Crystal; Symmetry; Method; V/N [Å³ per atom]
La₅Ru₂Bi; I4/mcm; r2SCAN; 30